DFT results

Crystal, Symmetry, Theory, Remark, Result
NbWMo4, "P-1, triclinic", DFT-HSE06, -, volume 15.8 Å³ per atom
ZrPtSi2, R-3m, HSEsol, without LO-TO splitting, highest zone-center phonon 359 cm⁻¹
PdAg, Fd-3m, DFT-PBEsol, -, volume 15.5 Å³ per atom
Y4FeRuNi2, I4/mmm, DFT-HSE06, -, calculated band gap 0.00 eV